DFT results

We ran r²SCAN+rVV10 on monoclinic C13H23BN2 (No. 4) and found that its distance between the nearest carbon and hydrogen atoms is 1.08 Å, its distance between the nearest hydrogen and boron atoms is 1.24 Å and its distance between the nearest carbon and nitrogen atoms is 1.36 Å.

We ran r2SCAN meta-GGA on SOD-ZnO and found that its distance between the nearest zinc and oxygen atoms is 1.97 Å.

We ran r²SCAN+U on monoclinic K2CoO2 (potassium cobalt oxide) (No. 14) and found that its distance between the nearest cobalt and oxygen atoms is 1.77 Å and its distance between the nearest potassium and oxygen atoms is 2.60 Å.

When monoclinic CoP4O11 (No. 14) is calculated with r²SCAN+U, the distance between the nearest phosphorus and oxygen atoms is 1.46 Å and the distance between the nearest cobalt and oxygen atoms is 2.05 Å.

When tetragonal Rb2AgCuCl6 (rubidium silver copper chloride) (No. 139) is calculated with r²SCAN+rVV10, the distance between the nearest copper and chlorine atoms is 2.28 Å, the distance between the nearest silver and chlorine atoms is 2.43 Å and the distance between the nearest rubidium and chlorine atoms is 3.47 Å.

We ran r2SCAN meta-GGA on Ta2NbMn (P4/mmm) and found that its distance between the nearest tantalum and manganese atoms is 2.68 Å and its distance between the nearest tantalum and niobium atoms is 2.84 Å.

When monoclinic Dy3SbO3 (No. 12) is calculated with r2SCAN meta-GGA, the distance between the nearest dysprosium and oxygen atoms is 2.19 Å and the distance between the nearest dysprosium and antimony atoms is 3.16 Å.

When monoclinic Pd6SnB2 (palladium tin boride) (No. 12) is calculated with r2SCAN meta-GGA, the distance between the nearest palladium and boron atoms is 2.10 Å and the distance between the nearest palladium and tin atoms is 2.72 Å.

When monoclinic Zn-In-Ga compound Zn2In2Ga3 (No. 12) is calculated with r2SCAN meta-GGA, the dNN(Zn–Zn) is 2.50 Å, the distance between the nearest zinc and gallium atoms is 2.66 Å and the distance between the nearest zinc and indium atoms is 2.78 Å.

When monoclinic Rb3PO4·7H2O (No. 4) is calculated with r2SCAN meta-GGA, the distance between the nearest hydrogen and oxygen atoms is 0.97 Å, the distance between the nearest phosphorus and oxygen atoms is 1.54 Å and the distance between the nearest rubidium and oxygen atoms is 2.80 Å.

We ran r2SCAN meta-GGA on orthorhombic Zr-Ti-Ru compound ZrTiRu (No. 74) and found that its distance between the nearest titanium and ruthenium atoms is 2.60 Å and its distance between the nearest zirconium and ruthenium atoms is 2.88 Å.

When Ca2Pd (Pnma) is calculated with r2SCAN meta-GGA, the distance between the nearest calcium and palladium atoms is 2.95 Å.

We ran r2SCAN meta-GGA on Pb3AlF9·H2O (P-1) and found that its distance between the nearest oxygen and hydrogen atoms is 0.98 Å, its distance between the nearest hydrogen and fluorine atoms is 1.66 Å, its distance between the nearest aluminum and fluorine atoms is 1.79 Å and its distance between the nearest lead and fluorine atoms is 2.41 Å.

We ran r2SCAN meta-GGA on rhombohedral Zr2CSe (No. 160) and found that its distance between the nearest zirconium and carbon atoms is 2.30 Å and its distance between the nearest zirconium and selenium atoms is 2.79 Å.

We ran r²SCAN+U+rVV10 on monoclinic Zn2CoCl6 (zinc cobalt chloride) (No. 15) and found that its distance between the nearest zinc and chlorine atoms is 2.26 Å and its distance between the nearest cobalt and chlorine atoms is 2.29 Å.

When orthorhombic KH3Se2O6 (No. 60) is calculated with r²SCAN+rVV10, the distance between the nearest hydrogen and oxygen atoms is 1.01 Å, the distance between the nearest selenium and oxygen atoms is 1.67 Å and the distance between the nearest potassium and oxygen atoms is 2.69 Å.